[anisotropic Eliashberg theory in r2SCAN] LaBi2 (space group Pnnm): anisotropic Migdal–Eliashberg critical temperature Tc calculated with r²SCAN = 0.5 K
[anisotropic Eliashberg theory in r2SCAN] Zr6PbTe (space group Pm-3): anisotropic Migdal–Eliashberg critical temperature Tc calculated with r²SCAN = 14.0 K